First-principles data

NiCoP$_2$ (Pmma, #51) by LAK → density of states within about 0.4 eV of the Fermi level 0.498 states/eV per atom
orthorhombic PtSi (Pnma), neutral Si vacancy, under -2% of biaxial strain in the (001) plane, 32-atom cell by PBE → density of states within about 0.4 eV of the Fermi level 0.229 states/eV per atom
ordered PtSe$_{1.25}$Te$_{0.75}$ (P3m1, #156) by r2SCAN → density of states within about 0.4 eV of the Fermi level 0.285 states/eV per atom
ordered Ta$_{0.75}$Nb$_{0.25}$C (I4/mmm, #139), neutral Ta vacancy (VTa) (site 2 of 2), 32-atom cell by r2SCAN → density of states within about 0.4 eV of the Fermi level 0.296 states/eV per atom
Re$_2$C (P6$_3$/mmc, #194) by PBE → density of states within about 0.4 eV of the Fermi level 0.264 states/eV per atom
InBP$_2$ (R3m, #160), Si replacing P (SiP) (4-fold site), 1 in 14 by PBE → density of states within about 0.4 eV of the Fermi level 0.181 states/eV per atom
CrTi$_3$N$_4$ (Pm$\bar{3}$m, #221), Cl replacing N (ClN) (next to 6 Ti), 25% Cl by PBE → density of states within about 0.4 eV of the Fermi level 0.540 states/eV per atom, spin polarisation near the Fermi level 6.74 %, net spin moment of the cell 2.971 μB, largest spin moment on one atom 2.603 μB
ordered W$_{0.75}$Mo$_{0.25}$Si$_2$ (Cmmm, #65), Ta replacing W (TaW) (site 1 of 2), 1 in 9 by rSCAN → density of states within about 0.4 eV of the Fermi level 0.170 states/eV per atom
Pd$_2$BaPAs (P4mm, #99) by PBE → density of states within about 0.4 eV of the Fermi level 0.381 states/eV per atom
CoSn$_2$ (cobalt distannide) (I4/mcm, #140), neutral interstitial Sn (Sn$_\text{i}$), 24-atom cell by PBEsol → density of states within about 0.4 eV of the Fermi level 0.513 states/eV per atom
Co4Pd3 (C2/m), Cu substituting for Pd (site 2 of 2), 11.1% Cu by PBEsol (remark: doubtful: the average over energy may be far from the value at the Fermi level itself, and can even change the other way) → density of states within about 0.4 eV of the Fermi level 0.989 states/eV per atom, spin polarisation near the Fermi level -62.34 %
HfPtSe2Te2 (P3m1) by rVV10 → density of states within about 0.4 eV of the Fermi level 0.225 states/eV per atom